Crystal & Symmetry & Case & Functional & Remark & Result & experimental value \\
\hline
Ta3AsTe3 & P6_3/m & - & DFT (r2SCAN) & - & G-modulus 52 GPa; elastic modulus (E) 129 GPa & - \\
LiLa4NiO8 & Cmmm & - & DFT (r2SCAN) & - & calculated density 6.86 g/cm3; energy relative to the most stable decomposition products -40 meV atom⁻¹; cohesive energy per atom 6.31 eV per atom & - \\
Sc2Co12P7 & P-6 & - & r2SCAN+rVV10 & - & calculated density 7.14 g/cm3; energy relative to the most stable decomposition products 0 meV atom⁻¹; cohesive energy per atom 5.18 eV per atom; total density of states (TDOS) at EF 0.34 per eV per atom & - \\
Sc4Sb3S & R-3m & - & r2SCAN+rVV10 & - & G-modulus 47 GPa; elastic modulus (E) 118 GPa & - \\
geikielite (MgTiO3) & R-3 & - & G0W0 with the Bethe-Salpeter equation (from r2SCAN) & - & calculated optical band gap (G0W0-BSE) 4.85 eV; lowest G₀W₀-BSE excitation energy at Q = 0 4.87 eV; calculated binding energy of the exciton associated with the optical gap 1.07 eV & band gap = 3.7 eV (298 K) \\
Gd3In5O12 & Ia-3d & - & DFT (r2SCAN) & - & formation energy from the elements -2.47 eV per atom & - \\
Y2Cd & I4/mmm & - & r2SCAN+rVV10 & - & G-modulus 30 GPa; elastic modulus (E) 76 GPa & - \\
Mg8Hg3MoS12 & P1 & - & DFT (r2SCAN) & - & calculated density 3.78 g/cm3; energy relative to the most stable decomposition products 182 meV atom⁻¹; cohesive energy per atom 3.44 eV per atom & - \\
SrMo6Te6 & P-6 & - & r2SCAN+rVV10 & - & calculated density 6.96 g/cm3; energy relative to the most stable decomposition products -20 meV atom⁻¹; cohesive energy per atom 4.61 eV per atom & - \\
Zr3Cd4 & I4/mmm & - & r2SCAN+rVV10 & - & G-modulus 38 GPa; elastic modulus (E) 100 GPa & - \\
UNi2 & P63/mmc & (11-20) surface & DFT (r2SCAN) & - & work function φ 3.71 eV & - \\
Ag7Cd (111) & Fm-3m & - & RPBE & relaxed again to a volume 8% larger than its try's & RPBE adsorption energy of S -0.327 eV & - \\